L21 MnCo<sub>2</sub>Al / DFT-r2SCAN / D(E) averaged from about 0.2 eV below to about 0.2 eV above E<sub>F</sub> 0.568 states/eV per atom / mean magnitude of the group velocity on the Fermi surface 1.893 10⁵ m/s / spin polarization near the Fermi level 30.95 % / maximum spin magnetic moment on a single atom 2.918 μB